RPBE predicts that Ir_3 cluster on the clean TaC(100) surface (unreacted with the surface) (remark: the same calculation in r2SCAN+rVV10 missed its lab check) has an energy of the heaped or upright form less the flat-lying form of 0.76 eV.